Calculations on CaSiF6 (space group Fm-3m) with the RPA on two polymorphs (on r²SCAN's orbitals) yield an energy above the other polymorph in the random phase approximation of 4 meV per atom. With the RPA on two polymorphs (on r²SCAN's orbitals), we obtain for C40 WAl₂ an energy above the other polymorph in the random phase approximation of 92 meV per atom.